DFT results

[rev-vdW-DF2] CH₂CHC* → CHCHC* + H* on the Al-terminated Al₃Ta(110) surface: C-H bond length in the transition state (breaking bond) = 1.79 angstrom, rigid-slab imaginary frequency at the first-order saddle point, given as a positive number = 663 cm⁻¹, q_Bader(ads) at the TS = -2.87 e, ZPVE correction to the forward barrier height = -0.18 eV
[ωB97M-V/SMD//B3LYP-D4] aqueous cleavage of the Si-O bond of Si(OH)3-OH by H2O2 (keeping its O-O bond), 3 further explicit waters, etchant at 1 mol/L, associative path (remark: this method missed its lab check; the change with temperature is unreliable): Gibbs free energy barrier at 80 °C (largest rise from the reactants or any preceding minimum) = 88.7 kJ/mol, base-10 logarithm of the per-bond Eyring rate in s⁻¹ at 80 °C and an etchant concentration of 1 mol L⁻¹ = -0.3
[RPBE//r2SCAN+rVV10] hydroxylated α-Al₂O₃ substrate, (0001) face, bridging OH site density 15.3 nm⁻², reaction O-H* + Al(OiPr)3 → O-Al(OiPr)2* + iPrOH (first ligand exchange), 1.37 nm² cell (remark: not checked against measurements): E_ads before reaction (negative = bound) = -0.94 eV, E_rxn at the most stable site found (separated products vs. separated reactants) = -0.72 eV
[r2SCAN+rVV10] HfCp2Cl2 adsorbed on amorphous Si2N2O with 1.7 NH2, 3.4 OH and 3.4 NH per nm², coverage 0.85 per nm², intact (remark: one small patch, and a learned potential made the glass; the surface is metastable, as it has a lower form): E_def,surf = 0.07 eV, adsorbate strain energy (distortion/interaction analysis) = 0.02 eV, interaction energy (E_int) of the distorted fragments, adsorbate and surface = -1.03 eV, nonlocal dispersion component of E_ads = -0.56 eV
[ωB97M-V/C-PCM//B3LYP-D4] aqueous reaction H2O2 + H14OSi9 (SMILES O[Si]12[SiH2][SiH]3[SiH2][SiH]([SiH2][SiH]1[SiH2]3)[SiH2]2) → H2O + H14O2Si9 (SMILES O[Si]12O[SiH2][SiH]3[SiH2][SiH]([SiH2][SiH]1[SiH2]3)[SiH2]2), undissociated molecules at 1 mol/L in pure water, no explicit solvent (remark: checked against only a few measurements): free energy of reaction ΔG_r (T = 25 °C) = -510.2 kJ/mol
[DFT-r2SCAN] Ga1 In1 O4 Zn1 (P2/m, monoclinic), selenium-for-oxygen substitution, Ga and Zn ordered in rows, charge +4, on the O site with 1 Ga at 1.94 Å and 3 In at 2.21 to 2.23 Å, atom: In with 5 O at 2.05 to 2.30 Å, 1 Se at 2.52 Å, 1 Zn at 2.97 Å and 1 Ga at 3.00 Å, 2.5 Å from the defect: net Bader charge on In in the ground state = 1.82 e, Bader charge difference Δq of In (defective minus pristine crystal) = -0.12 e
[r2SCAN+rVV10 with HSE06 band edges] rhombohedral Bi₂Te₃ (R3̄m, rhombohedral), carbon-for-bismuth substitution (remark: unreliable, as a larger cell changes the relaxation energy greatly; this method missed its lab check on levels): lattice relaxation energy for hole capture by the -1 charge state = 0.22 eV, mean phonon energy of the q → q + 1 hole-capture transition with q = -1 = 25 meV
[CCSD(T)//ωB97X-D3(BJ)] the gas-phase dissociation Zn(OSiH3) → Zn + SiH3O (remark: not checked against measurements): ΔE_diss(0 K) = 2.21 eV
[r2SCAN + SOC] Ca1 P1 Pt1 (Pmc2₁, orthorhombic), r2SCAN structure, axes a < c < b (remark: its Fermi surface is small, so slight doping could change this greatly; it has a gap, or nearly one, in some functional, so may be no metal): Sharvin conductance per unit area through the (001) plane = 0.0201 ×10¹⁵ S/m², Sharvin conductance per unit area through the (100) plane = 0.0332 ×10¹⁵ S/m², Sharvin conductance per unit area through the (010) plane = 0.0331 ×10¹⁵ S/m², Sharvin conductance per unit area through the (110) plane = 0.0331 ×10¹⁵ S/m², Sharvin conductance per unit area through the (101) plane = 0.0304 ×10¹⁵ S/m², Sharvin conductance per unit area through the (011) plane = 0.0268 ×10¹⁵ S/m²
[a mean-field microkinetic model on RPBE//rev-vdW-DF2 (worse than guessing on published processes)] thermal ALD of RuAl on Al-terminated RuAl(100) using Ru(acac)3 followed by AlCl₃ and then H₂, doses: 10 Pa for 2 s then 100 Pa for 10 s then 100 Pa for 10 s, with 5 s purges, acac: acetylacetonate (remark: this model missed its lab check; the model has no sink for the precursor's carbon, so any that stays limits growth; saturation is unsure, as dense layers rebuild the surface; no growth of RuAl; that may be false, as this functional puts deposition too far uphill): net areal density of Al atoms added per cycle at 300 °C = 0.00 atoms/nm², net areal density of Ru atoms added per cycle at 300 °C = 0.00 atoms/nm²
[DFT (LDA)] wurtzite AlN alloyed with Ca and Ta at 16.7% and 8.33% of the cation sites, respectively, stress-free, one quasi-random Al36Ca8Ta4N48 cell, single domain (remark: not checked against measurements): stiffness coefficient C11 = 284 GPa, stiffness coefficient C12 = 131 GPa, stiffness coefficient C13 = 119 GPa, stiffness coefficient C33 = 237 GPa, stiffness coefficient C44 = 80 GPa
[ωB97M-V//ωB97X-D3(BJ)] the gas-phase dissociation AsH2(SMe)⁺ → AsH(SMe)⁺ + H (remark: not checked against measurements): ΔE_diss(0 K) = 1.80 eV
[PBE0-D3(BJ)//ωB97X-D3(BJ)] electron-impact cracking of ReO₂Cl₂ gas to ReO₂Cl⁺ + Cl + 2e⁻ (remark: not checked against measurements): E_th (thermochemical, 0 K) = 13.05 eV
[r2SCAN-D4/SMD//B3LYP-D4 with 12 explicit outer waters] aqueous half-reaction [CoF(H2O)5]²⁺ + e⁻ ⇌ [CoF(H2O)5]⁺ (remark: the method's mean absolute error on like measurements is 0.30 V): standard half-cell reduction potential versus SHE = 1.05 V
[HSE06 on r2SCAN geometries] amorphous form of In₂O₃, O atom (bonded to 3 In; 2.90 Å from the defect) at interstitial H (charge -1; as H on metal; nearest metals In at 1.9 Å, In at 2.0 Å, In at 2.8 Å, In at 2.8 Å and In at 3.3 Å) (remark: such values missed their lab check; a learned potential made the glass; usually not the lowest form at this charge): nuclear quadrupole coupling constant C_Q of ¹⁷O = 4.76 MHz
[r2SCAN+rVV10] MoCl₅ adsorbed on the clean NiAl(110) surface, coverage 1.08 per nm², intact: E_def,surf = 0.39 eV, adsorbate strain energy (distortion/interaction analysis) = 2.26 eV, interaction energy (E_int) of the distorted fragments, adsorbate and surface = -6.30 eV, nonlocal dispersion component of E_ads = -0.65 eV, change in zero-point energy upon adsorption = 0.01 eV, highest harmonic vibrational frequency of the adsorbate = 361 cm⁻¹
[DFT-r2SCAN] Al (Fm-3m), Ag on Al's site (remark: the same calculation in PBEsol missed its lab check): relaxation volume = 1.7 Å³, dE_f/dε for biaxial strain in the (111) plane, tension positive = -12 meV/%, dE_f/dε (uniaxial stress ∥ [100], tensile ε > 0) = -3 meV/%
[B2GP-PLYP-D3(BJ)//ωB97X-D3(BJ)] gaseous Zr(SH)2, name: bis(sulfanyl)zirconium (remark: not checked against measurements; a ground state's spin is unsure): vertical IE = 7.04 eV, IE_ad = 6.75 eV, electron affinity (adiabatic) = 1.43 eV
[HSE06 on r2SCAN geometries] amorphous In-Ga-Zn oxide (In:Ga:Zn = 2:1:2), Zn atom (bonded to 4 O; 2.27 Å from the defect) at interstitial H (charge -1; as H on metal; nearest metals Zn at 1.5 Å, Zn at 1.9 Å, Zn at 2.3 Å, In at 2.7 Å and Zn at 3.3 Å) (remark: such values missed their lab check; a learned potential made the glass; usually not the lowest form at this charge; includes a lasting rearrangement of the glass): zinc-67 quadrupolar coupling C_Q = 25.1 MHz
[DFT-r2SCAN] Mo at the coincidence boundary between Ru (0001) and 3C-SiC (111) terminated by Si, substituting on the most compressed Ru site, one solute atom per 0.76 nm², matched at 4:3 surface cells, rotated by 30°, SiC strained by 1.4% and 1.4% (remark: not checked against measurements; an idealized interface, with no sites tried inside the SiC): E_seg relative to a substitutional site in bulk Ru (negative if bound) = -0.06 eV
[PBE0-D3(BJ)//ωB97X-D3(BJ)] gas-phase dissociation MnMe(CO)2 → MnMe(CO) + CO (remark: not checked against measurements; a structure keeps a stray imaginary mode): ΔE_diss(0 K) = 0.69 eV
[HSE06 (partly with r2SCAN force constants) + T-matrix and Boltzmann transport] rutile GeO₂ (P4₂/mnm, tetragonal), carbon-for-oxygen substitution, neutral, 1e20 defects/cm³ (remark: the same calculation in r2SCAN missed its lab check; the change in the bonds probably reaches beyond the atoms calculated): lattice thermal conductivity perpendicular to the c axis at room temperature = 37.9 W m⁻¹ K⁻¹, lattice thermal conductivity along the c axis at room temperature = 61.8 W m⁻¹ K⁻¹
[r2SCAN + a Boltzmann size-effect model] Al3 Zr4 (P6/mmm, hexagonal), (10-10) top surface, current along [0001], single crystal with fully diffuse surfaces (remark: not checked against measurements; its bulk resistivity comes from a calculation that missed its lab check): thin-film resistivity at 295 K and 5 nm thickness = 18.0 μΩ cm, thin-film resistivity at 295 K and 10 nm thickness = 16.5 μΩ cm, thin-film resistivity at 295 K and 20 nm thickness = 15.6 μΩ cm
[LC-ωPBE-D3(BJ)/SMD//B3LYP-D4] aqueous cleavage of the Ge-Cl bond of Ge(OH)3-Cl by H2O2 (keeping its O-O bond), 3 further explicit waters, etchant at 1 mol/L, associative path (remark: this method missed its lab check): G_rel of the reactant complex (RC) at 25 °C, with the infinitely separated reactants set to zero = 19.1 kJ/mol, G_rel of the Ge–O bond-forming, H-transfer transition state TS1 (25 °C, zero at separated reactants) = 46.1 kJ/mol, ΔG(separated reactants → intermediate adduct) at 25 °C = 40.3 kJ/mol, relative free energy of TS2 at 25 °C (Ge-Cl cleavage, separated reactants taken as zero) = 56.4 kJ/mol, G_rel of the product complex (25 °C, reference: infinitely separated reactants) = 38.9 kJ/mol
[CCSD(T)//ωB97X-D3(BJ)] the gas-phase dissociative ionization e⁻ + GeCl2(CO) → GeCl2⁺ + CO + 2 e⁻ (remark: not checked against measurements): E_th (thermochemical, 0 K) = 10.26 eV
[RPBE ΔSCF on r2SCAN+rVV10 geometries] Mo(110)-(2×1)-O (θ = 1/2, 3-fold hollow sites), surface Mo atom (bonded to O and 10 Mo, and to C and O of the adsorbate; 1.1 Å below the adsorbate-free surface's top heavy atom; one of 2 alike) beside reacted Mo(CO)6 (split into C5MoO5 (on Mo and O) and CO (on Mo)), coverage 0.89 per nm² (remark: its lab check passed, but had no case like this; other products may be lower): binding energy of the Mo 3d5/2 photoemission line (zero at the Fermi level, calibrated using one measured line) = 228.04 eV, Mo 3d5/2 CLS relative to the substrate component = 0.14 eV
[transition-state theory on ωB97M-V//r2SCAN+rVV10 with a CCSD(T) cluster correction] α-cristobalite SiO2(101) with 4.9 single silanols per nm², reaction OH* + EtSH → SEt* + H2O (surface group's replacement), 1.63 nm² cell (remark: not checked against measurements): log10 of the rate in s⁻¹ per unoccupied site for gas-phase reactant at 1 Torr crossing the barrier at 100 °C = -16.6, log10 of the rate in s⁻¹ per unoccupied site for gas-phase reactant at 1 Torr crossing the barrier at 200 °C = -13.0, log10 of the rate in s⁻¹ per unoccupied site for gas-phase reactant at 1 Torr crossing the barrier at 300 °C = -10.6, log10 of the rate in s⁻¹ per unoccupied site for gas-phase reactant at 1 Torr crossing the barrier at 400 °C = -8.9, lg(k/s⁻¹), adsorbed state → TS, at 100 °C = -11.9, lg(k/s⁻¹), adsorbed state → TS, at 200 °C = -6.8
[B3LYP-D4/C-PCM with no outer waters] aqueous [WO2(C3H3O4)(OH)(H2O)], distorted octahedral, singlet, ligand bound by 2 carboxyl O, protonated at carboxyl O; ligand, in any protonation state: malonate: shortest W–O bond distance to the ligand's carboxyl O = 2.017 angstrom, largest distance from W to a coordinated carboxyl O atom = 2.305 angstrom, r(W-oxo) = 1.731 angstrom, W–OH distance = 1.911 angstrom, r(W–O_water) = 2.322 angstrom
[DFT-r2SCAN] YSi (Cmcm), jump of one host Y atom into a neighboring Y vacancy, 3.54 Å jump with fractional vector 0, 0.28, -0.5 (remark: not checked against measurements): migration barrier = 2.67 eV
[DFT-PBEsol] HfO₂:Sr (Pca2₁, 3.12% cation-site substitution, 1.56% of O sites vacant for charge balance), (111) film at +1% biaxial strain, one quasi-random Hf31SrO63 cell, uniform polarization reversal through the tetragonal structure (remark: not checked against measurements; the tetragonal structure is distorted): polarization reversal barrier = 57.1 meV per formula unit, energy of the switched state relative to the initial state, with the dopant sites unchanged = 21.7 meV per formula unit, P_s along c (ΔP/2) = 47.5 μC/cm2
[DFT-PBEsol] tetragonal polymorph of Hf₀.₅Zr₀.₅O₂ (P42/nmc) with germanium replacing 6.25% of the host cations, clamped to the polar phase's (111) plane at +3% biaxial strain, in its own lowest orientation, one quasi-random Hf15Zr15Ge2O64 cell (remark: the same calculation in r2SCAN+rVV10 missed its lab check; the tetragonal cell is distorted, and is tetragonal only on average): total energy referenced to the monoclinic film = 17.7 meV per formula unit
[PBE0-D3(BJ)//ωB97X-D3(BJ)] product complex of the vapor-phase ligand redistribution MoOF₄ + SiH₂Cl₂ → MoOClF₃ + SiH₂ClF, singlet (remark: not checked against measurements): enthalpy change from the free reactants at 298 K = -48.9 kJ/mol